DFT results

| Compound | Symmetry | System | Method | Remark | net magnetization [μB/atom] |
|---|---|---|---|---|---|
| rutile manganese difluoride | P4_2/mnm, No. 136 | +3.6% isotropic strain within the (001) plane | SCAN | not the ground state | 1.67 |
| MnCa2Si2O7 | P-42_1m, No. 113 | - | PBE+U | - | 0.00 |
| vanadium(III) oxybromide | - | 2D form, in-plane εxx = εyy = +4% | HSE06 hybrid DFT | - | 0.67 |
| thortveitite-type manganese(II) pyrophosphate | C2/m, No. 12 | -1% isotropic strain within the (100) plane | AM05 | - | 0.91 |